DFT results

Formula	Symmetry	Case	Method	Remark	Result
zinc blende GaP	F-43m	Li substituting for Ga, charge -1, spin 1/2, about C3v symmetry, nucleus: P with 3 Ga at 2.34 Å and 1 Li at 2.54 Å, with the most spin	r2SCAN on HSE06 geometries	the isotropic part lacks core polarization	isotropic hfcc a(³¹P) 168 MHz; axial hyperfine parameter b of phosphorus-31 (with A∥ = a + 2b) 124 MHz
initially clean ZrN(100) after adsorption of 4.8 Br atoms per nm²	-	reaction Br(g) → Br(surface), in-plane supercell area: 0.84 nm2	r2SCAN+rVV10	not checked against measurements	cumulative average reaction energy up to this coverage, starting from zero -4.13 eV
H adatom on Al/Rh-terminated RhAl(110) with 4.9 AlCl per nm² preadsorbed	-	periodic surface cell of 1.01 square nanometres	rev-vdW-DF2	this method missed its lab check on clean surfaces	formation energy referenced to gas-phase H2 -0.32 eV; change in adsorption energy relative to the clean surface (positive = weaker binding) 0.17 eV
CH2NCH2 adsorbed on Al/Cu-terminated η2-CuAl(001) (axes b < c < a)	-	-	optB88-vdW//rev-vdW-DF2	the same calculation in rev-vdW-DF2 missed its lab check	ΔE_form with CH4, NH3 and H2 gases as the energy reference 1.29 eV
bare Si(100), with buckled dimers (p(2×2))	-	C atom (bonded to 3 H and C; one of 4 alike) of intact adsorbed Hf(NEtMe)4, coverage 0.42 per nm²	HSE06 ΔSCF on r2SCAN+rVV10 geometries	its lab check passed, but had no case like this	C 1s binding energy (referenced to the vacuum level of the adsorbate-free surface, calibrated to one measured line) 290.26 eV
monoclinic ZrO2	P21/c	Ge on Zr's site next to Mg on Zr's site, in its lowest form at each charge	DD-r2SCAN	the pair may not be bound; not checked against measurements	ΔV_rel (q = -4, EF = EV) 16.6 Å^3; Ω_rel for q = -4 with EF at the conduction-band minimum 15.3 Å^3; biaxial strain coefficient of the formation energy ((001) plane, tensile strain positive) in charge state -4, Fermi energy at the valence-band maximum -249 meV/%; strain sensitivity of the charged-state formation energy at the VBM, q = -4, uniaxial tensile stress along [100], signed per unit tensile strain -259 meV/%
individual V atom on the (0001) surface of Hf	-	-	GGA-PBEsol	-	shortest distance to an Hf atom at the transition state of the lowest-barrier hop 2.62 Å; adatom height at the transition state of the easiest hop, relative to the clean surface's outermost atom 1.96 Å; magnitude of the adatom's Hirshfeld magnetic moment (spin only) at the easiest hop's transition state 2.77 μ_B
zincite (ZnO)	-	complex of S substituting for O and Li substituting for Zn, charge 0, spin 1/2, about Cs symmetry, nucleus: O with 1 Li at 1.88 Å and 3 Zn at 1.94 to 1.95 Å, 3.17 Å from the atom with the most spin	r2SCAN on HSE06 geometries	this charge is never the stable one	¹⁷O quadrupolar coupling constant CQ 2.94 MHz; net unpaired spin inside the atomic Voronoi polyhedron 0.061 electrons